monoclinic HoLi3Nd2S6 in C2/m
functional: DFT (r2SCAN)
electron band mass: 0.49 m_e

monoclinic CoK4O8P2 in C2/m
functional: r2SCAN+U
dNN(P–O): 1.54 angstrom
dNN(Co–O): 2.12 angstrom
dNN(K–O): 2.59 angstrom

Li4CrO4 in Cmcm
functional: r2SCAN+U shifted to the HSE06 gap
direct absorption onset at α = 1 μm⁻¹: 3.60 eV
theoretical E_onset − Eg: 0.27 eV
direct absorption onset at α = 10 μm⁻¹: 3.69 eV
absorption coefficient at 589 nm from direct transitions: 0.00 per μm
photovoltaic efficiency limit of a 0.5 μm film from direct optical transitions: 0.8 %

KPdPuS3 in Cmcm
functional: r2SCAN shifted to the HSE06 gap
theoretical E_onset − Eg: 0.76 eV
direct absorption onset at α = 10 μm⁻¹: 1.55 eV
absorption coefficient at 589 nm from direct transitions: 31 per μm
photovoltaic efficiency limit of a 0.5 μm film from direct optical transitions: 11.2 %

monoclinic lithium hexafluorozirconate in P2_1/c
functional: DFT (r2SCAN)
convex hull distance ΔE_hull: 0.0 meV atom⁻¹
cohesive energy: 5.26 eV/atom
crystallographic density Dx: 3.83 g/cc

orthorhombic Au2Ca5Pt2 in Cmce
functional: DFT (r2SCAN)
plasma frequency: 2.84 eV
root mean square (RMS) electron velocity on the Fermi surface: 3.95 ×10⁵ m/s
product of resistivity and mean free path: 26.7 ×10⁻¹⁶ Ω m²
minimum plasma frequency: 2.74 eV
highest plasma frequency ωp in any direction: 2.97 eV
figure of merit ρλ along the optimal transport axis: 24.3 ×10⁻¹⁶ Ω m²

rhombohedral IrMgNi2O6 in R3
functional: r2SCAN+U
Pugh's ductility index (B/G): 2.05
longitudinal elastic wave velocity (vl): 6.33 km/s
sound velocity vT (shear mode): 3.44 km/s
mean acoustic wave velocity: 3.84 km/s
Debye temp.: 528 K
minimum lattice contribution to the thermal conductivity: 1.6 W/mK

cubic AgBr6Cs2Rh in Fm-3m
functional: r2SCAN+rVV10
⟨q_Bader⟩(Cs): 0.85 e
⟨q_Bader⟩(Ag): 0.62 e
⟨q_Bader⟩(Rh): 0.72 e
⟨q_Bader⟩(Br): -0.50 e

tetragonal BaGe2NiRh in I-4m2
functional: DFT (r2SCAN)
average QTAIM atomic volume of Ba: 26.6 Å^3
average QTAIM atomic volume of Ni: 14.5 Å^3
average QTAIM atomic volume of Rh: 20.0 Å^3
average QTAIM atomic volume of Ge: 21.8 Å^3

monoclinic BiCoY3 in P2_1/m
functional: r2SCAN+rVV10
compression modulus: 64 GPa

Li4CrRhO6 in P1
functional: r2SCAN+U shifted to the HSE06 gap
static refractive index n(0): 2.47
high-frequency dielectric constant: 6.09
refractive index at 589 nm: 3.05
zero-frequency electronic birefringence Δn(0): 0.448
optical birefringence at 589 nm: 0.993
direct absorption onset at α = 1 μm⁻¹: 1.86 eV

EuNpN3 in Imma
functional: DFT (r2SCAN)
magnetic moment: 1.41 μ_B/atom

La5Ir2Zn5 in C2/m
functional: DFT (r2SCAN)
(ρλ)_max (worst transport axis): 23.5 ×10⁻¹⁶ Ω m²

V5W5Cr2 in C2/m
functional: DFT (r2SCAN)
average volume per atom: 14.1 Å³ per atom

rhombohedral Al6Ga12V in R-3
functional: DFT (r2SCAN)
L*: 88
redness (a*): 1
b* value: -1
colour coordinate C* (CIELAB): 1

monoclinic Ge2O6V in C2/c
functional: r2SCAN+U
effective density of states at the valence band edge at 300 K: 3e+20 cm⁻³
E(VB) − E(VB−1) in the spin channel of the valence-band maximum: 0.05 eV
splitting between the highest spin-up and highest spin-down valence states: 1.59 eV

hexagonal DyMgPd in P-62m
functional: DFT (r2SCAN)
5d orbital population per Dy atom (occupied states): 2.2
EF-referenced center of mass of the occupied Dy 5d partial DOS: -2.11 eV
4d orbital population per Pd atom (occupied states): 9.4
EF-referenced center of mass of the occupied Pd 4d partial DOS: -3.51 eV

tetragonal GeLaMg2Si in I4mm
functional: DFT (r2SCAN)
spectral position of the reflectivity minimum: 440 nm
dip reflectance: 46 %

cubic CuIrZr2 in Fm-3m
functional: DFT (r2SCAN)
average volume per atom: 17.6 Å³ per atom

tetragonal Mn2NbZr in P4/mmm
functional: DFT (r2SCAN)
ε1 at 633 nm: 1.2
imaginary dielectric function ε2(633 nm): 19

C2H6Cd3I6N2O2 in Pnnm
functional: r2SCAN+rVV10 shifted to the HSE06 gap
static refractive index n(0): 2.01
high-frequency dielectric constant: 4.05
refractive index at 589 nm: 2.09
zero-frequency electronic birefringence Δn(0): 0.007
optical birefringence at 589 nm: 0.008
Abbe number: 18

orthorhombic MoPdRb2S4 in Fddd
functional: r2SCAN+rVV10
occupied S 3p band center relative to the valence band maximum: -3.34 eV

orthorhombic RhSiV in Pnma
functional: DFT (r2SCAN)
compression modulus: 188 GPa

tetragonal CInMgSc2 in P4/mmm
functional: DFT (r2SCAN)
principal EFG component Vzz at the Sc site: -11.0 ×10²¹ V/m²
Sc-site field-gradient asymmetry parameter: 0.07
magnitude of CQ(Sc): 58.6 MHz
highest Sc NQR frequency: 12.6 MHz
principal EFG component Vzz at the Mg site: -3.15 ×10²¹ V/m²
Mg-site field-gradient asymmetry parameter: 0.00